Computed values

When Zn₂PI [R-3m] is calculated with r2SCAN+rVV10, the mean atomic volume is 23.7 A^3/atom. We ran r2SCAN+rVV10 on Na₂LiRhSn₄ [P4/mmm] and found that its mean atomic volume is 21.2 A^3/atom. We ran r2SCAN+rVV10 on Sr₄IrPt₃ [P-3m1] and found that its mean atomic volume is 27.1 A^3/atom. When Tl₂ZrF₆ [P-3m1] is calculated with r2SCAN+rVV10, the mean atomic volume is 16.7 A^3/atom.